Computed values

Task: estimate the GLLB-SC result for a 2D sheet of ZrSn<sub>2</sub>S<sub>6</sub> (P-31m, trigonal) (number of layers: 2).
Answer: computed min. direct gap 2.187 eV

Q: What does r2SCAN give for the (110) surface of Sr<sub>2</sub>P<sub>2</sub>O<sub>7</sub> (C2/m, monoclinic) (slab thickness = 17.0 Å)?
A: The surface energy γ is 0.6 J/m^2.

Task: estimate the HSE03 result for the (10-10) surface of Mg5Bi (R32) (4.8 Å film).
Answer: electron work function 3.6 eV

Q: What does HSE06 give for a neutral O vacancy (V<sub>O</sub>) (site 2 of 2) in YLuSc<sub>2</sub>O<sub>6</sub> (R3, rhombohedral) (40-atom host supercell, chemical potentials taken from the elemental phases) (remark: doubtful: it includes the strain energy of another functional's geometry)?
A: The defect formation energy is 6.9 eV.

Task: estimate the r2SCAN0 result for K<sub>2</sub>BiSbS<sub>2</sub>Se<sub>2</sub> (Cm, monoclinic).
Answer: computed E<sub>gap</sub> 2.3 eV

Q: What does rev-vdW-DF2 give for HfTe<sub>3</sub> (P2<sub>1</sub>/m, monoclinic)?
A: The electronic DOS in a window of about ±0.4 eV centered on the Fermi energy is 0.349 states/eV per atom.

Q: What does r2SCAN give for the neutral Cu vacancy (V_Cu) in orthorhombic MgCuO2 (Cmme) (32 atoms per supercell, pure elements as reference)?
A: The defect formation energy is 0.8 eV.

Task: estimate the r2SCAN+SOC result for Y<sub>8</sub>Ru (P-62m, hexagonal).
Answer: electronic DOS in a window of about ±0.4 eV centered on the Fermi energy 1.214 states/eV per atom

Q: What does PBEsol give for ZrRuAl (P31m, trigonal)?
A: The electronic DOS in a window of about ±0.4 eV centered on the Fermi energy is 0.684 states/eV per atom.

Task: estimate the MACE-MPA-0 (machine-learned potential) result for the (11-20) surface of IrCo<sub>4</sub>Ni<sub>2</sub> (R3m, rhombohedral) (slab thickness = 5.1 Å).
Answer: surface energy γ 2.4 J/m^2

Task: estimate the PBEsol result for the (001) surface of Fe5Co6Si (Immm) (11.8 Å film).
Answer: electronic DOS in a window of about ±0.2 eV centered on the Fermi energy 0.692 states/eV per atom, spin polarisation near the Fermi level -45.41 % and largest on-site spin moment 2.941 μ_B

Task: estimate the r2SCAN result for the (110) surface of Mg<sub>3</sub>Zn<sub>2</sub>Sn (P4/mmm, tetragonal) (slab thickness = 9.4 Å).
Answer: surface energy γ 0.7 J/m^2

Task: estimate the r2SCAN result for a neutral Zr vacancy (14-fold site) in Zr5Al2Sb (Fmmm) (32-atom cell).
Answer: electronic DOS in a window of about ±0.4 eV centered on the Fermi energy 0.935 states/eV per atom

Task: estimate the r2SCAN result for an O dopant on a F site (O<sub>F</sub>) (site 1 of 3) in a sheet of In<sub>3</sub>SeF<sub>7</sub> (1 in every 21 substituted) (remark: doubtful).
Answer: electron work function 7.6 eV

Task: estimate the DD-RSH-CAM result for double perovskite Sr<sub>2</sub>CoNbO<sub>6</sub> (Fm-3m, cubic).
Answer: computed largest gap near E<sub>F</sub> 5.588 eV and computed energy gap between occupied and unoccupied states 5.588 eV

Task: estimate the EAM (force field) result for Ag3Al5 (Cm).
Answer: VRH shear modulus G 29.31 GPa, VRH-averaged elastic modulus E 80.04 GPa, Voigt-Reuss-Hill Poisson ratio ν<sub>VRH</sub> 0.365, v<sub>L</sub> (polycrystal) 4.917 km/s, polycrystalline transverse sound velocity 2.266 km/s and elastic Debye temperature θ<sub>D</sub> 297.5 K

Task: estimate the HISS result for a (11-20)-oriented slab of K<sub>2</sub>CuCoH<sub>6</sub> (roughly 11 angstroms thick, using the ordered phase's crystallographic axes, outermost hydrogen atoms replaced by bromine).
Answer: electron affinity 4.7 eV

Q: What does HSE06 give for VTiSi<sub>4</sub> (F222, orthorhombic)?
A: The computed E<sub>gap</sub> is 0.0 eV.

Task: estimate the mTASK result for the (010) surface of MgNi<sub>2</sub>As (Cmcm, orthorhombic) (slab thickness = 4.8 Å).
Answer: electronic DOS in a window of about ±0.2 eV centered on the Fermi energy 0.440 states/eV per atom

Task: estimate the BEEF-vdW result for a (100)-oriented slab of Cr<sub>4</sub>Ru (slab thickness ca. 10 Å, Miller indices {210} referred to the underlying cubic lattice).
Answer: electronic DOS in a window of about ±0.2 eV centered on the Fermi energy 1.083 states/eV per atom

Task: estimate the r2SCAN0 result for SnBiSe<sub>3</sub> (R-3, rhombohedral).
Answer: median of the energy distribution of optical transitions 4.613 eV

Task: estimate the HISS result for a neutral Zr antisite on the Sn site (Zr<sub>Sn</sub>) in a sheet of ZrTiSnS<sub>6</sub> (36-atom host supercell).
Answer: electron affinity 5.6 eV

Q: What does MACE-MPA-0 (machine-learned potential) give for a Pb dopant on a Ga site (Pb<sub>Ga</sub>) (next to 1 P and 3 Sb) in InGa<sub>4</sub>P<sub>2</sub>Sb<sub>3</sub> (Cm, monoclinic) (1 in every 12 substituted)?
A: The ΔE<sub>sub</sub> is 1.0 eV.

Q: What does Stillinger-Weber (force field) give for CdHg<sub>4</sub>ZnS<sub>6</sub> (Cm, monoclinic)?
A: The compression modulus is 67 GPa.